* H-covered Si(001)-2×1 with rebonded SB steps, reaction SnH4(g) + H* → SnH3* + H2(g) (exchange with a surface group; the two bonds swap partners) at a surface Si atom that is rebonded to a step, 4.73 nm² cell: transition-state theory on RPBE//r2SCAN+rVV10 (remark: not checked against measurements; a lower path may exist) log10(rate/s⁻¹) per free site from the gas at 1 Torr, 400 °C -14.1, log10(rate/s⁻¹) per free site from the gas at 1 Torr, 600 °C -10.0, log10(rate/s⁻¹) per free site from the gas at 1 Torr, 800 °C -7.4, log10(rate/s⁻¹) per free site from the gas at 1 Torr, 1000 °C -5.5
* α-cristobalite SiO2(101) with 4.9 × 10¹⁴ F atoms per cm², etch step (*O)3SiF + CF3(g) → (*O)2SiF• + *OCF3 (CF3• breaking the Si-O back bond, from the O side), simulation cell with a 1.63 nm² cross-section parallel to the surface: transition-state theory on rev-vdW-DF2//r2SCAN+rVV10 (remark: r2SCAN+rVV10 missed its lab check on barriers; semilocal DFT tends to lower or remove radicals' barriers) log10(rate/s⁻¹) per free site, from the gas at 1 Torr and 25 °C -47.6, log10(rate/s⁻¹) per free site, from the gas at 1 Torr and 250 °C -26.7, log10(rate/s⁻¹) per free site, from the gas at 1 Torr and 600 °C -15.3, lg(k/s⁻¹) at 25 °C, reactant already adsorbed -39.3